First-principles data

According to r2SCAN, In2Ir2O7(OH) [P1] has a ρ$_{calc}$ of 8.69 g cm⁻³, a cohesive energy per atom of 4.62 eV per atom and a total DOS at the Fermi energy of 0.13 per eV per atom.
At the r2SCAN level, Li2CuAl2 [R-3m] shows a ρ$_{calc}$ of 3.19 g cm⁻³, an energy relative to competing phases of -23 meV per atom, a cohesive energy per atom of 3.10 eV per atom and a total DOS at the Fermi energy of 0.16 per eV per atom.
According to r2SCAN, intermetallic Zr$_2$Ni$_3$ [Fdd2] has a ρ$_{calc}$ of 7.92 g cm⁻³, an energy relative to competing phases of 54 meV per atom, a cohesive energy per atom of 5.45 eV per atom and a total DOS at the Fermi energy of 0.65 per eV per atom. Measurements on Zr2Ni3 (amorphous) find a density of 7.81 g/cm³.
At the r2SCAN level, the lithium thallium oxide LiTl$_3$O$_2$ [C2/m] shows a ρ$_{calc}$ of 8.06 g cm⁻³, an energy relative to competing phases of 117 meV per atom and a cohesive energy per atom of 3.12 eV per atom.
According to r2SCAN+rVV10, the silver indium iodide Ag$_3$InI$_6$ [C2] has a ρ$_{calc}$ of 5.32 g cm⁻³, an energy relative to competing phases of 20 meV per atom and a cohesive energy per atom of 2.45 eV per atom.
At the r2SCAN level, Y2Ge2O7 [P43212] shows a ρ$_{calc}$ of 5.02 g cm⁻³, an energy relative to competing phases of 8 meV per atom and a cohesive energy per atom of 6.11 eV per atom.
At the r2SCAN level, MnPd5Si [P4/mmm] shows a ρ$_{calc}$ of 9.71 g cm⁻³, an energy relative to competing phases of 3 meV per atom, a cohesive energy per atom of 4.60 eV per atom and a total DOS at the Fermi energy of 0.25 per eV per atom.
At the r2SCAN level, the zinc beryllium palladium sulfide Zn$_7$Be$_8$PdS$_{16}$ [P1] shows a ρ$_{calc}$ of 3.50 g cm⁻³, an energy relative to competing phases of 100 meV per atom and a cohesive energy per atom of 3.83 eV per atom.